antimony substituted into the Σ9 (221)[1-10] symmetric tilt grain boundary of fcc copper, 1 Sb atom per 0.39 nm² of GB, loaded normal to the GB at 0 K, lateral dimensions fixed, 80-site bicrystal, minimum width 5.1 Å, GB spacing 12 Å, strain relative to the clean bicrystal length, tension positive by r2SCAN => axial stress at an applied strain of 0% -4.6 GPa, axial stress at an applied strain of 3% 1.8 GPa, axial stress at an applied strain of 6% 6.3 GPa, axial stress at an applied strain of 9% 9.4 GPa, axial stress at an applied strain of 12% 11.9 GPa, axial stress at an applied strain of 13.5% 12.8 GPa